rev-vdW-DF2 run on bare Ir(111), ordered monolayer of the amine C4H11N (R-NH2 → RNH2*, R = butyl), 4.49 molecules per nm², 2 per cell (remark: not checked against measurements; a thicker slab probably binds a little more strongly) finished: SAM formation energy per molecule vs the unfunctionalized surface and gas-phase precursor (negative if exothermic) = -1.36 eV, area-normalised energy of reaction between the uncoated substrate and the vapour (negative when exothermic) = -6.1 eV/nm²
BEEF-vdW on rev-vdW-DF2 geometries run on adsorbate-free wurtzite-structure ZnO(10-10), ordered monolayer of the phosphonic acid C12H24F3O3P (R-PO(OH)2 → RPO3H* + H*, R = 12,12,12-trifluorododecyl, H* on a surface anion), 3.98 molecules per nm², 2 per cell (remark: not checked against measurements; protons moved, so the layer isn't quite the equation's product) finished: SAM formation energy per molecule vs the unfunctionalized surface and gas-phase precursor (negative if exothermic) = -3.31 eV
BEEF-vdW on rev-vdW-DF2 geometries run on unmodified copper (100), ordered monolayer of the amine C6H7N (R-NH2 → RNH2*, R = phenyl), 5.26 molecules per nm², 2 per cell (remark: not checked against measurements; not every molecule is bonded to the surface) finished: SAM formation energy per molecule vs the unfunctionalized surface and gas-phase precursor (negative if exothermic) = -0.56 eV
rev-vdW-DF2 run on unmodified rhenium (0001), ordered monolayer of the phosphonic acid C4H11O3P (R-PO(OH)2 → RPO3H* + ½ H2, R = butyl), 5.08 molecules per nm², 1 per cell (remark: not checked against measurements) finished: SAM formation energy per molecule vs the unfunctionalized surface and gas-phase precursor (negative if exothermic) = -2.59 eV, area-normalised energy of reaction between the uncoated substrate and the vapour (negative when exothermic) = -13.2 eV/nm², work function of the bare surface = 5.26 eV
optB88-vdW on rev-vdW-DF2 geometries run on clean TiN(100) surface, ordered monolayer of the carboxylic acid C12H22O2 (R-COOH → RCOO* + ½ H2, R = undec-10-enyl), 4.48 molecules per nm², 2 per cell (remark: not checked against measurements) finished: SAM formation energy per molecule vs the unfunctionalized surface and gas-phase precursor (negative if exothermic) = -3.67 eV
BEEF-vdW on rev-vdW-DF2 geometries run on unmodified aluminum (111), ordered monolayer of the amine C12H27N (R-NH2 → RNH2*, R = dodecyl), 4.84 molecules per nm², 1 per cell (remark: not checked against measurements; a thicker slab binds a little more weakly) finished: SAM formation energy per molecule vs the unfunctionalized surface and gas-phase precursor (negative if exothermic) = -1.03 eV
BEEF-vdW on rev-vdW-DF2 geometries run on clean NiAl(110) surface, ordered monolayer of the phosphonic acid C2H7O3P (R-PO(OH)2 → RPO3H* + ½ H2, R = ethyl), 4.33 molecules per nm², 1 per cell (remark: not checked against measurements) finished: SAM formation energy per molecule vs the unfunctionalized surface and gas-phase precursor (negative if exothermic) = -2.14 eV, work function of the bare surface = 4.93 eV
BEEF-vdW on rev-vdW-DF2 geometries run on Si(111), with one OH on each top Si atom, ordered monolayer of the silanetriol C10H7F17O3Si (O-H* + R-Si(OH)3 → O-Si(OH)2R* + H2O, R = 1H,1H,2H,2H-perfluorodecyl), 3.13 molecules per nm², 2 per cell (remark: not checked against measurements; the silanes aren't cross-linked) finished: SAM formation energy per molecule vs the unfunctionalized surface and gas-phase precursor (negative if exothermic) = -1.49 eV
optB88-vdW on rev-vdW-DF2 geometries run on bare Nb(110), ordered monolayer of the thiol C6H6S (R-SH → RS* + ½ H2, R = phenyl), 3.72 molecules per nm², 2 per cell (remark: not checked against measurements; a ring has leant over, and binds through its carbons) finished: SAM formation energy per molecule vs the unfunctionalized surface and gas-phase precursor (negative if exothermic) = -3.25 eV
optB88-vdW on rev-vdW-DF2 geometries run on unmodified gold (111), ordered monolayer of the amine C12H27N (R-NH2 → RNH2*, R = dodecyl), 5.49 molecules per nm², 2 per cell (remark: not checked against measurements; without the herringbone reconstruction; not every molecule is bonded to the surface) finished: SAM formation energy per molecule vs the unfunctionalized surface and gas-phase precursor (negative if exothermic) = -2.01 eV
optB88-vdW on rev-vdW-DF2 geometries run on 4H-SiC(0001):OH, with a 1:1 ratio of OH to top-layer Si atoms, ordered monolayer of the aminosilane C16H21NSi (O-H* + R-SiMe2(NMe2) → O-SiMe2R* + HNMe2, R = biphenyl-4-yl), 2.44 molecules per nm², 1 per cell (remark: not checked against measurements; on the hexagonally stacked one of this polytype's two terraces) finished: SAM formation energy per molecule vs the unfunctionalized surface and gas-phase precursor (negative if exothermic) = -0.76 eV
optB88-vdW on rev-vdW-DF2 geometries run on bare WC(0001), ending in W, ordered monolayer of the thiol C6H6S (R-SH → RS* + ½ H2, R = phenyl), 3.42 molecules per nm², 1 per cell (remark: not checked against measurements; a ring has leant over, and binds through its carbons) finished: SAM formation energy per molecule vs the unfunctionalized surface and gas-phase precursor (negative if exothermic) = -2.77 eV
optB88-vdW on rev-vdW-DF2 geometries run on clean α-Al2O3(1-102) surface, ordered monolayer of the sulfonic acid C6H6O3S (R-SO3H → RSO3* + H*, R = phenyl, H* on a surface anion), 4.11 molecules per nm², 2 per cell (remark: not checked against measurements) finished: SAM formation energy per molecule vs the unfunctionalized surface and gas-phase precursor (negative if exothermic) = -3.94 eV
optB88-vdW on rev-vdW-DF2 geometries run on TiO2 (anatase, (101) surface, no adsorbates), ordered monolayer of the carboxylic acid C12H25NO2 (R-COOH → RCOO* + H*, R = 11-aminoundecyl, H* on a surface anion), 3.45 molecules per nm², 2 per cell (remark: not checked against measurements) finished: SAM formation energy per molecule vs the unfunctionalized surface and gas-phase precursor (negative if exothermic) = -2.69 eV
rev-vdW-DF2 run on unmodified cobalt (0001), ordered monolayer of the phosphonic acid C11H26NO3P (R-PO(OH)2 → RPO3H* + ½ H2, R = 11-aminoundecyl), 3.17 molecules per nm², 1 per cell (remark: not checked against measurements) finished: SAM formation energy per molecule vs the unfunctionalized surface and gas-phase precursor (negative if exothermic) = -2.61 eV, area-normalised energy of reaction between the uncoated substrate and the vapour (negative when exothermic) = -8.3 eV/nm², work function of the bare surface = 5.22 eV
r2SCAN+rVV10 on rev-vdW-DF2 geometries run on bare rutile GeO2(110), ordered monolayer of the thiol C10H5F17S (R-SH → RS* + H*, R = 1H,1H,2H,2H-perfluorodecyl, H* on a surface anion), 2.8 molecules per nm², 1 per cell (remark: not checked against measurements; sensitive to the slab's thickness) finished: SAM formation energy per molecule vs the unfunctionalized surface and gas-phase precursor (negative if exothermic) = -2.45 eV